Formula & Case & Functional & Remark & Effective CN of Ca atoms & Δr$_{max}$(Ca) from the ideal site [Å] & Δr$_{max}$(O) from the ideal site [Å] \\
\hline
rocksalt CaO with 2 Ca replaced by Mg in a supercell of 16 formula units & one quasi-random cell, stress-free, space group Fmmm & r2SCAN+rVV10 & not checked against measurements & 6 & 0.04 & 0.14 \\